{"compound": "bare NiSi(010), in the setting Pnma, whose b is the shortest axis", "system": "surface Ni atom (bonded to 5 Si, and to Si of the adsorbate; 1.4 Å below the adsorbate-free surface's top heavy atom) beside reacted SiH2 (split into SiH (on Ni and Si) and H (on Ni)), coverage 0.89 per nm²", "method": "PBEsol ΔSCF on r2SCAN+rVV10 geometries", "remark": "its lab check passed, but had no case like this; the thin slab distorts; the surface is metastable, as it has a lower form; other products may be lower", "Ni 2p3/2 binding energy shift relative to the substrate peak [eV]": -0.27}